DFT results

Calculations on hafnium substituting for gallium neighboring zirconium substituting for gallium in monoclinic gallium sesquioxide with HSE06 (remark: shallow levels aren't counted) yield an energetically favoured charge state throughout the gap of 2 e. Calculations on NiMnAs (11-21) (space group P-62m) (terminated by 2 As over 2 Mn and, on the other side, terminated by NiAs over Mn) with r²SCAN yield an avg. surface energy γs of 0.99 J/m² and an azimuthally averaged mean surface stress (tensile > 0) of 2.1 N/m. With HSE06, we obtain for arsenic on the oxygen site in Sr4SbAsO (space group I4mm) an E(3+/2+) - E_VBM of 0.07 eV, an E_CBM - E(3+/2+) of 1.67 eV, an E(2+/1+) - E_VBM of 0.12 eV, an E_CBM - E(2+/1+) of 1.62 eV, an E(1+/0) - E_VBM of 0.56 eV and a donor ionization energy (1+/0) of 1.18 eV. Calculations on boron substituting for silicon neighboring phosphorus substituting for silicon in zinc-blende Si0.5Ge0.5 (space group F-43m) (an ordered alloy) with HSE06 (remark: B_Si–P_Si(0) can rearrange into a lower defect; B_Si(-1) can rearrange into a lower defect; P_Si(+1) can rearrange into a lower defect) yield an E_bind for EF at the VBM (energy cost of separating the pair) of 0.31 eV, an E_bind for EF at midgap (energy cost of separating the pair) of 0.31 eV, an E_bind for EF at the CBM (energy cost of separating the pair) of 0.31 eV and an E_bind for neutral defects (energy cost of separating the pair) of 1.40 eV. Calculations on Si on In's site next to a vacancy of P in zinc-blende InP (space group F-43m) with r²SCAN (remark: at or just beyond a band edge in HSE06) yield an acceptor ionization energy (0/1-) of 1.09 eV. Calculations on the (120) surface of BaNb2O6 (space group Pbam) (ending in half a plane of BaO2 over O, from the bulk band edges) with HSE06 yield a VBM depth below vacuum of 6.71 eV. With r2SCAN with HSE06 band edges, we obtain for an interstitial nitrogen atom in alpha-quartz silicon(IV) oxide (in the growth that favours it most) (remark: further charges may be stable) an E_form (EF at midgap) of 5.54 eV. Calculations on the (101) surface of V5As3 (space group I4/mcm) (ending in V over As) with r²SCAN yield a local moment on the vanadium atoms nearest the surface of 1.71 μB. With r2SCAN with HSE06 band edges, we obtain for oxygen on the chlorine site in Ca(OH)Cl (calcium hydroxide chloride) (space group P63mc) (remark: further charges may be stable) a no. of unpaired e⁻ (charge 0) of 1 and a no. of unpaired e⁻ (charge -1) of 0.00. Calculations on the strontium self-interstitial in Ga2Sr3O6 (space group I4/mmm) with HSE06 (remark: further charges may be stable) yield an E(2+/1+) - E_VBM of 2.76 eV, an E_CBM - E(2+/1+) of 0.09 eV, an E(1+/0) - E_VBM of 2.83 eV and a donor ionization energy (1+/0) of 0.02 eV. Calculations on the zinc vacancy in ordered Mg0.25Zn0.75S (space group I-42m) (site 4d at 0 0.5 0.25) with r2SCAN with HSE06 band edges yield a no. of unpaired e⁻ (charge +2) of 0.00, a no. of unpaired e⁻ (charge 0) of 0.00, a no. of unpaired e⁻ (charge -1) of 1 and a no. of unpaired e⁻ (charge -2) of 0.00. With HSE06, we obtain for Al on Si's site next to Al on Si's site in ZrSiO4 (space group I41/amd) (remark: shallow levels aren't counted) a min. stable charge state of -2 e. With r2SCAN+rVV10 with HSE06 band edges, we obtain for the tin vacancy in chalcopyrite cadmium tin diphosphide (space group I-42d) (in the growth that favours it most) a formation energy E_f of the defect with charge +2 for a Fermi level at the top of the valence band of 1.45 eV, a formation energy E_f of the defect with charge +1 for a Fermi level at the top of the valence band of 1.53 eV, a formation energy E_f of the defect with charge 0 for a Fermi level at the top of the valence band of 1.83 eV, a formation energy E_f of the defect with charge -1 for a Fermi level at the top of the valence band of 3.33 eV and a formation energy E_f of the defect with charge -2 for a Fermi level at the top of the valence band of 4.76 eV. With r2SCAN with HSE06 band edges, we obtain for interstitial H in LaTa3O9 (space group Pnma) (in the growth that favours it most) an E_form (EF at midgap) of 0.01 eV. Calculations on oxygen substituting for arsenic in chalcopyrite Ga0.5Al0.5As with r2SCAN with HSE06 band edges yield an E(1+/1-) - E_VBM of 1.10 eV, an E_CBM - E(1+/1-) of 0.97 eV, an E(1-/2-) - E_VBM of 1.98 eV and an E_CBM - E(1-/2-) of 0.10 eV. Calculations on the niobium vacancy in Nb2Cs5S4Cl9 (space group Immm) with r2SCAN+rVV10 with HSE06 band edges (remark: further charges may be stable) yield a zero-phonon energy for hole capture at a centre of charge -2 of 1.39 eV, a reorganization energy for hole capture by the q = -2 defect of 0.82 eV, a mean phonon energy ħω for hole capture at q = -2 of 15 meV, a lower bound on the electron–phonon coupling strength (Huang–Rhys S) for hole capture at defect charge -2 of 53.6, a classical barrier ΔEb for non-radiative hole capture in the -2 charge state of 0.10 eV and a luminescence band maximum for radiative capture of a hole by the defect with charge -2 of 0.57 eV. Calculations on C14H20CuN4O12Zn (100) (space group P-1) (terminated by O over H and HO, from the bulk band edges) with HSE06 yield an EA of 3.67 eV. With HSE06, we obtain for Ca3IrC3N3 (10-10) (space group P63/m) (terminated by N over Ca, from the bulk band edges) an EA of 2.04 eV. With HSE06, we obtain for the (100) surface plane of Ca2Al2SiO7 (dicalcium aluminosilicate) (space group P21) (terminated by half a layer of Ca over Ca, from the bulk band edges) an EA of -1.66 eV. With r2SCAN+U, we obtain for La2CoPtO6 (space group P21/c) a NN Pt–O separation of 2.03 Å, a NN Co–O separation of 2.06 Å and a NN La–O separation of 2.40 Å. With r²SCAN, we obtain for a dilute Al solute in Mn7Pd9 (space group I4/mmm) (remark: it replaces Mn; with a chemical potential of -0.88 eV for the replaced atom) a solution energy relative to the elemental solute of -1.99 eV. With r²SCAN, we obtain for MgCu2O3 (space group Pmmn) a net spin moment of 0.00 μB/atom. Calculations on the selenium self-interstitial in ordered Cd0.75Zn0.25Se (space group P-43m) with HSE06 yield an E(1+/0) - E_VBM of 0.39 eV and a donor ionization energy (1+/0) of 1.31 eV. Calculations on the (100) surface of MgZn3Se4 (space group P-43m) (ending in half a plane of Zn over 2 Se) with r²SCAN yield an outward displacement of the outermost Zn atoms relative to the slab centre of -1.21 Å. With r2SCAN+rVV10 with HSE06 band edges, we obtain for magnesium on the mercury site in ordered Mg0.5Hg0.5Se (space group P3m1) (in the growth that favours it most) an E_form (EF at midgap) of -0.07 eV. Calculations on tin substituting for zinc in ZnO (zinc monoxide) with HSE06 yield a net spin moment at charge +2 of 0 μB and a net spin moment at charge +1 of 1 μB. Calculations on Ag2CuPt3 (10-11) (space group P-3m1) (terminated by half a layer of Cu over Pt) with r²SCAN yield a work function Φ of 4.96 eV. Calculations on chalcopyrite zinc tin diphosphide (001) (space group I-42d) (terminated by half a layer of P over ZnSn) with r²SCAN yield an outward displacement of the outermost P atoms relative to the slab centre of 0.01 Å. Calculations on VLiRb2Cl6 (010) (space group C2/m) (terminated by 2 Cl over Rb2LiVCl2) with r2SCAN+U yield a specific surface energy of 0.19 J/m². With HSE06, we obtain for SrZr4As6O24 (01-12) (space group R-3) (terminated by As over O, from the bulk band edges) an EA of 2.05 eV. Calculations on CrMo2Te6 (space group C2/m) with r2SCAN+rVV10 yield a layer thickness z_max − z_min from atomic coordinates of 4.09 Å, a stacking period per layer in the parent crystal of 6.49 Å and a shortest interatomic distance between layers of 3.74 Å. Calculations on Sb3AsSe6 (10-1) (space group P21/m) (terminated by Se over Sb, from the bulk band edges) with r2SCAN+rVV10 yield an EA of 4.88 eV.